| Crystal | System | Method | Remark | Standard reduction potential vs SHE [V] |
|---|---|---|---|---|
| aqueous half-reaction [Fe(CN)3(H2O)3] + e⁻ ⇌ [Fe(CN)3(H2O)3]⁻ | ligand, in any protonation state: cyanide | ωB97M-V/SMD//B3LYP-D4 with no outer waters and a literature proton hydration energy | this method missed its lab check; the method's mean absolute error on like measurements is 0.49 V; a species may have a lower form | 0.89 |